First-principles data

Formula & Space group & Case & Method & Remark & Result & measured \\
\hline
CoAl$_2$Si$_2$ & C2/m & - & HSE06 & doubtful: it includes the strain energy of another functional's geometry & formation enthalpy -0.2 eV per atom & - \\
TiRuCu & Cmcm & - & PBEsol & - & DOS near E$_F$ (about ±0.2 eV) 0.584 states/eV per atom & - \\
BeTe & F-43m & - & PBEsol+D3(BJ) & - & calculated band gap 3.0 eV & band gap = 2.8 eV \\
TaPt$_6$Ni$_2$ & C2/m & - & MACE-MPA-0 (machine-learned potential) & without LO-TO splitting & highest Γ-point phonon frequency 187 cm⁻¹ & - \\
c-Na$_3$SbS$_4$ & - & - & PBEsol & - & calculated minimum direct band gap 1.854 eV & - \\
LiScTaCoCu$_2$Al$_3$ & Pm & biaxial ε$_∥$ = +1.6%, (001) plane & optB86b-vdW & - & DOS near E$_F$ (about ±0.2 eV) 0.730 states/eV per atom & - \\
PbCuSbTe3 & P21/m & on the lattice of BaCuSbTe3 & PBEsol & - & calculated minimum direct band gap 0.656 eV & - \\
C$_{20}$H$_{17}$N$_3$O$_3$ & P1 & pressurized to 1.5 GPa & rVV10 & doubtful & electron effective mass m* 4.23 m0 & - \\
PtPdTe$_3$Se & P3m1 & - & r2SCAN & without LO-TO splitting & highest Γ-point phonon frequency 194 cm⁻¹ & - \\
Ca$_5$PdAg$_4$ & P4/mmm & uniaxial strain ε = +1% along [100] & r2SCAN & - & c lattice constant 18.28 Å; theoretical density 5.028 g/cm3; avg. NN distance r$_{NN}$ 3.151 Å; distance from palladium to the closest atom in its first coordination shell 3.080 Å; longest center-to-vertex distance in the Pd coordination polyhedron 3.080 Å; mean strain normal to the load axis -0.334 % & - \\
Mg2FeTaN4 & P2/m & - & PBEsol & not the ground state & mean atomic volume 10 Å3/atom & - \\
TaSn$_2$S$_2$Se$_4$ & C2/m & - & r2SCAN+D3(BJ) & - & formation enthalpy -0.6 eV per atom & - \\
PtPd$_2$Ga & Fmmm & - & PET-MAD-S 1.6 (machine-learned potential) & - & bulk modulus B$_0$ 167 GPa & - \\
Sn4Ge4SeSTe6 & Pm & +1% biaxial strain in the (001) plane & PBE0 & - & calculated band gap 1.3 eV & - \\
FeV$_3$P$_4$ & Pm & - & r2SCAN & doubtful & Fe-site bond length averaged over the 6 nearest neighbours 2.366 Å & - \\
BaPd4O8 & R-3m & - & LDA & - & DOS near E$_F$ (about ±0.4 eV) 0.829 states/eV per atom & - \\
Ga$_2$AlN$_3$ & C222 & - & r2SCAN & - & formation enthalpy -1.0 eV per atom & - \\
BaYPt$_4$ & F$\bar{4}$3m & - & HSE06 & - & calculated band gap 0.0 eV & - \\
C$_{17}$H$_{10}$FN$_3$O$_2$ & P$\bar{1}$ & pressurized to 1.5 GPa & HSE06+D3(BJ) & - & minimum optical phonon frequency ω$_{min}$ at the Γ point (imaginary modes negative) 37.30 cm⁻¹ & - \\
TiFe$_2$In & P4/mmm & 90° spin spiral & r2SCAN & - & DOS near E$_F$ (about ±0.4 eV) 0.686 states/eV per atom; maximum site-projected spin moment 2.536 μB & - \\
CO$_2$ & P4$_2$/mnm & - & HSE06+D3 & - & electron effective mass m* 0.71 m0 & - \\
Ta$_2$ZnC & R$\bar{3}$m & - & PBEsol & - & C$_{13}$ 119.7 GPa; C$_{33}$ 289.0 GPa; C$_{44}$ 112.3 GPa; VRH Poisson's ratio 0.282; aggregate compressional wave velocity V$_P$ 5.027 km/s; polycrystalline transverse sound velocity 2.771 km/s & - \\
PdFe$_{15}$ & Pm$\bar{3}$m & - & PBEsol & - & formation enthalpy 0.0 eV per atom & - \\
HfMn$_2$As$_2$ & I4/mmm & biaxial ε$_∥$ = +1%, (110) plane & r2SCAN & - & DOS near E$_F$ (about ±0.2 eV) 0.772 states/eV per atom; strain energy 2.281 meV atom⁻¹; average in-plane stress (σ$_{xx}$ + σ$_{yy}$)/2 (tensile > 0) 2.244 GPa & - \\